First-principles data

Hf₂Zr₂O (111) (P4/mmm); DFT-r2SCAN; E_surf 1.9 J/m^2
MgTi₂O₄ (R3m); r2SCAN, with independent particles; k (film, λ = 248 nm) 0.27; refractive index n of the film at 248 nm 2.37
Ba₃CaSi₈ (R32); DFT-r2SCAN; calculated bandgap energy 0.1 eV
Li2Co3O6 (Cc); r2SCAN+U+rVV10; total magnetic moment per atom 0.0 μB per atom
AgGa5S8 (P-4); DFT-HSE06; mean atomic volume 22 A^3/atom
Gd2TiO5 (Pnma), (210) surface; DFT-r2SCAN; E_surf 0.9 J/m^2
Lu₂AuHg (Fm-3m); DFT-r2SCAN; mean atomic volume 23 A^3/atom
Rh₂As (Pnma); DFT-PBEsol; incompressibility 217 GPa
CsCd4As3 (P4/mmm); evGW0; calculated bandgap energy 0.9 eV
CeHf₃O₈ (P-1); DFT-HSE06; mean atomic volume 12 A^3/atom
Ac2BiTe (Pmmn); DFT-r2SCAN; transport spin polarization (negative if minority spins dominate) 0.00 %; lowest Drude plasma frequency in any crystal direction 3.38 eV; highest Drude plasma frequency along any direction 3.98 eV; ρλ figure of merit 26.8 10⁻¹⁶ Ω m²; product of bulk resistivity and mean free path along the most favourable axis 22.5 10⁻¹⁶ Ω m²; ρ × λ (worst-case axis) 30.4 10⁻¹⁶ Ω m²
Cu₂GaAlS₄ (I-4); r2SCAN with the gap of HSE06, with independent particles; k (film, λ = 193 nm) 1.02; refractive index n of the film at 193 nm 2.60
wurtzite MgSe (P63mc); G0W0 with spin-orbit coupling; calculated bandgap energy 4.5 eV; vs experiment: MgSe (zinc blende, F-43m): band gap 4.05 eV (300 K)
Zn₂TeS (I-42d), temperature: 300; Boltzmann equation in r2SCAN; BTE-calculated mean phonon thermal conductivity κph at 300 K using the r²SCAN functional 14.37 W/mK; lattice thermal conductivity along the least conductive direction at 300 K (r2SCAN) 14.3 W/mK; lattice thermal conductivity anisotropy ratio κ_max/κ_min at 300 K (BTE, r2SCAN) 1.02; mean fractional phonon linewidth at T = 300 K from r²SCAN Boltzmann transport calculations 1.53 %; off-diagonal fraction κOD/κL at 300 K (BTE, r2SCAN) 0.94 %
Sc2GeO5 (C2/c), gap: HSE06, wavelength: 365, pitch: 164, height: 372; r2SCAN with the gap of HSE06, with independent particles; refractive index n of the film at 365 nm 1.93; k (film, λ = 365 nm) 0.00
Li₅ScO₄ (P2/m); DFT-r2SCAN; formation energy -2.5 eV/atom